First-principles data

Calculations on the first transition state in the aqueous cleavage of the Si-Ge bond of SiH(OH)2-GeH3 (a cluster model of SiGe) by F⁻ with NH4⁺ (3 further explicit waters, etchant at 1 mol/L, its parts already together, associative path; at this point: Si-F forms) with B3LYP-D4/C-PCM yield a distance between the central Si and the leaving Ge of 2.391 Å, an imaginary frequency (absolute value) of 78 cm⁻¹, a d(Si–F) of the forming bond of 2.230 Å and an angle θ between the incipient bond and the bond to the leaving group (LG) of 81 degrees.
With B3LYP-D4/C-PCM, we obtain for the transition state in the aqueous oxidation of the Si-Ge bond of SiH3-GeH3 (a cluster model of SiGe) by H2O2 with HCl (3 further explicit waters, etchant at 1 mol/L, its parts already together, one-step oxidation; at this point: Si-O forms, Ge-O forms, Si-Ge breaks, O-O breaks and 2 H transfers) a distance between the central Si and the leaving Ge of 2.467 Å, an imaginary frequency (absolute value) of 451 cm⁻¹, a d(Si–O) of the forming bond of 1.914 Å and an angle θ between the incipient bond and the bond to the leaving group (LG) of 76 degrees.
Calculations on the earliest intermediate in the cleavage of the Si-Ge bond joining SiH2(OH) to GeH3 (a SiGe cluster model) by aqueous OH⁻ accompanied by N(CH3)4⁺ (3 further explicit waters, etchant at 1 mol/L, its parts already together, associative path; at this point: adduct) with B3LYP-D4/C-PCM yield a distance between the central Si and the leaving Ge of 2.649 Å.
Calculations on the second transition state in the aqueous cleavage of the Si-Ge bond of Si(OH)2-Ge on an edge of a ten-atom cage cut from silicon and capped with H, as on a (100) face, with Si elsewhere (a cluster model of SiGe) by F⁻ (3 further explicit waters, etchant at 1 mol/L, associative path; at this point: Si-Ge breaks) with B3LYP-D4/C-PCM yield a distance between the central Si and the leaving Ge of 3.031 Å and an imaginary frequency (absolute value) of 54 cm⁻¹.
Calculations on the first intermediate in the aqueous cleavage of the Si-Ge bond of SiH(GeH3)2-GeH3 (a cluster model of SiGe) by OH⁻ with N(CH3)4⁺ (3 further explicit waters, etchant at 1 mol/L, its parts already together, associative path; at this point: adduct) with B3LYP-D4/C-PCM yield a distance between the central Si and the leaving Ge of 2.385 Å, an internuclear separation R(Si–O) of the new bond of 1.770 Å and an entering group–reaction centre–leaving group bond angle of 102 degrees.
With B3LYP-D4/C-PCM, we obtain for TS-1 of the aqueous oxidation of the Si–Ge bond of Si(OH)3–Ge(SiH3)3 (cluster representing SiGe) by HO2⁻ (3 further explicit waters, etchant at 1 mol/L, multistep oxidation; at this point: Si-O forms) a distance between the central Si and the leaving Ge of 2.387 Å, an imaginary frequency (absolute value) of 57 cm⁻¹, a d(Si–O) of the forming bond of 2.485 Å and an angle θ between the incipient bond and the bond to the leaving group (LG) of 75 degrees.
Calculations on the second transition state in the aqueous cleavage of the Si-Ge bond of Si(GeH3)2(OH)-GeH3 (a cluster model of SiGe) by water (helped by H3PO4) (3 further explicit waters, etchant at 1 mol/L, direct path with no adduct; at this point: 2 H transfers) with B3LYP-D4/C-PCM yield a distance between the central Si and the leaving Ge of 4.159 Å and an imaginary frequency (absolute value) of 1283 cm⁻¹.
With B3LYP-D4/C-PCM, we obtain for the third intermediate in the aqueous cleavage of the Si-Ge bond of SiH2(GeH3)-GeH3 (a cluster model of SiGe) by F⁻ (2 further explicit waters, etchant at 1 mol/L, associative path; at this point: with the bond broken and a new group on the center) a distance between the central Si and the leaving Ge of 4.263 Å.
Calculations on the transition state in the aqueous cleavage of the Si-Ge bond of SiH(GeH3)2-GeH3 (a cluster model of SiGe) by HF with H3O⁺ (3 further explicit waters, etchant at 1 mol/L, its parts already together, direct path with no adduct; at this point: Si-F forms, Si-Ge breaks and 3 H transfers) with B3LYP-D4/C-PCM yield a distance between the central Si and the leaving Ge of 3.262 Å, an imaginary frequency (absolute value) of 41 cm⁻¹, a d(Si–F) of the forming bond of 1.694 Å and an angle θ between the incipient bond and the bond to the leaving group (LG) of 165 degrees.
Calculations on the reaction intermediate for oxidation of the Si-Ge bond in SiH2(GeH3)-GeH3 (SiGe cluster) by aqueous H2O2 (2 further explicit waters, etchant at 1 mol/L, multistep oxidation; at this point: adduct) with B3LYP-D4/C-PCM yield a distance between the central Si and the leaving Ge of 2.414 Å, an internuclear separation R(Si–O) of the new bond of 1.853 Å and an entering group–reaction centre–leaving group bond angle of 84 degrees.
With B3LYP-D4/C-PCM, we obtain for transition state no. 3 for aqueous Si-Ge bond cleavage of the SiGe cluster model SiH3-GeH3 by HF2⁻ together with a NH4⁺ ion (3 further explicit waters, etchant at 1 mol/L, its parts already together, associative path; at this point: H transfer) a distance between the central Si and the leaving Ge of 3.691 Å and an imaginary frequency (absolute value) of 1053 cm⁻¹.